{"compound": "the fourth transition state in the aqueous cleavage of the Si-N bond of Si(NH2)3-N(CH3)SiH3 (a cluster model of SiCN) by water", "system": "3 further explicit waters, in pure water, associative path; at this point: Si-N breaks", "method": "ωB97M-V/SMD//B3LYP-D4", "Wiberg bond index of the Si–N bond to the leaving group": 0.23, "IAO-derived charge of the silicon center [e]": 1.71, "leaving N atom charge (IAO) [e]": -0.81}
{"compound": "third intermediate in the aqueous cleavage of the Si-N bond of Si(OSiH3)3-NHSiH3 (a cluster model of silicon oxynitride) by water", "system": "3 further explicit waters, in pure water, associative path; at this point: adduct", "method": "ωB97M-V/SMD//B3LYP-D4", "Wiberg bond index of the Si–N bond to the leaving group": 0.38, "IAO-derived charge of the silicon center [e]": 1.84, "leaving N atom charge (IAO) [e]": -0.92}
{"compound": "second intermediate in the aqueous cleavage of the Si-N bond of Si(NH2)2-NH in the ring Si(NH2)2NH(SiH2NH)2 (a cluster model of silicon nitride) by HF2⁻", "system": "3 further explicit waters, etchant at 1 mol/L, associative path; at this point: adduct", "method": "ωB97M-V/SMD//B3LYP-D4", "Wiberg bond index of the Si–N bond to the leaving group": 0.43, "IAO-derived charge of the silicon center [e]": 1.77, "leaving N atom charge (IAO) [e]": -0.98, "Wiberg bond index (WBI) for the new Si-F bond": 0.48}
{"compound": "intermediate in the aqueous cleavage of the Si-N bond of Si(NHSiH3)2(OH)-NHSiH3 (a cluster model of silicon nitride) by two HF", "system": "3 further explicit waters, etchant at 1 mol/L, its parts already together, associative path; at this point: adduct", "method": "ωB97M-V/SMD//B3LYP-D4", "Wiberg bond index of the Si–N bond to the leaving group": 0.38, "IAO-derived charge of the silicon center [e]": 1.79, "leaving N atom charge (IAO) [e]": -0.94, "Wiberg bond index (WBI) for the new Si-F bond": 0.47}
{"compound": "first transition state in the aqueous cleavage of the Si-N bond of Si(NH2)2F-NHSiH3 (a cluster model of silicon nitride) by OH⁻ with N(CH3)4⁺", "system": "3 further explicit waters, etchant at 1 mol/L, its parts already together, associative path; at this point: Si-O forms and H transfer", "method": "ωB97M-V/SMD//B3LYP-D4", "Wiberg bond index of the Si–N bond to the leaving group": 0.75, "IAO-derived charge of the silicon center [e]": 1.83, "leaving N atom charge (IAO) [e]": -1.19, "Wiberg bond index of the forming Si–O bond": 0.11}
{"compound": "the second transition state in the aqueous cleavage of the Si-N bond of Si(NH2)3-NHCH3 (a cluster model of SiCN) by HF", "system": "3 further explicit waters, etchant at 1 mol/L, associative path; at this point: Si-N breaks", "method": "ωB97M-V/SMD//B3LYP-D4", "Wiberg bond index of the Si–N bond to the leaving group": 0.09, "IAO-derived charge of the silicon center [e]": 1.83, "leaving N atom charge (IAO) [e]": -0.68}
{"compound": "first transition state in the aqueous cleavage of the Si-N bond of SiF3-NHSiH3 (a cluster model of silicon nitride) by HF with H3PO4", "system": "3 further explicit waters, etchant at 1 mol/L, its parts already together, associative path; at this point: Si-F forms and H transfer", "method": "ωB97M-V/SMD//B3LYP-D4", "Wiberg bond index of the Si–N bond to the leaving group": 0.86, "IAO-derived charge of the silicon center [e]": 2.05, "leaving N atom charge (IAO) [e]": -1.20, "Wiberg bond index of the forming Si–F bond": 0.08}
{"compound": "first transition state in the aqueous cleavage of the Si-N bond of Si(NHSiH3)3-NH2 (a cluster model of silicon nitride) by HF with H3O⁺", "system": "3 further explicit waters, etchant at 1 mol/L, its parts already together, associative path; at this point: Si-F forms and 2 H transfers", "method": "ωB97M-V/SMD//B3LYP-D4", "Wiberg bond index of the Si–N bond to the leaving group": 0.54, "IAO-derived charge of the silicon center [e]": 1.75, "leaving N atom charge (IAO) [e]": -0.78, "Wiberg bond index of the forming Si–F bond": 0.11}